## BiIn in P4/nmm, +1.5% biaxial strain in the (001) plane
LDA results
density of states within about 0.2 eV of the Fermi level: 0.315 states/eV per atom

## Ag4InMg3 in R-3m, +0.5% biaxial strain in the (0001) plane
vdW-DF2 results
density of states within about 0.2 eV of the Fermi level: 0.283 states/eV per atom